Calculated properties

Within GGA-PBE, MnFeNi intermetallic (P3m1) is found to have a density of states within about 0.2 eV of the Fermi energy of 1.260 states/eV per atom and a ⟨vF⟩ of 2.811 10⁵ m/s. The (110) surface of strontium tin phosphide SrSnP (P4/nmm) (9.2 Å film) was studied in r²SCAN, where its density of states within about 0.2 eV of the Fermi energy equals 0.220 states/eV per atom. A (111) thin film of Cu (about 10 Å thick, with Sb for the outermost Cu) was studied in r²SCAN, where its density of states within about 0.2 eV of the Fermi energy equals 0.329 states/eV per atom. Within r²SCAN, Sn2SiGe3 (P3m1) (remark: doubtful) is found to have a density of states within about 0.2 eV of the Fermi energy of 0.028 states/eV per atom. Within GGA-PBE, the (0001) surface of LiAg2 intermetallic (P-3m1) (20.4 Å film) is found to have a density of states within about 0.2 eV of the Fermi energy of 0.287 states/eV per atom. The (110) surface of Sc2CN (P4/mmm) (4.6 Å film) was studied in GGA-PBEsol, where its density of states within about 0.2 eV of the Fermi energy equals 0.568 states/eV per atom. Within AM05, AlB2-type ScB2 (P6/mmm) is found to have a density of states within about 0.2 eV of the Fermi energy of 0.306 states/eV per atom and a ⟨vF⟩ of 6.150 10⁵ m/s. A (10-10) thin film of AuSn intermetallic (about 8 Å thick, with Ag for the outermost Sn) was studied in revPBE, where its density of states within about 0.2 eV of the Fermi energy equals 0.410 states/eV per atom.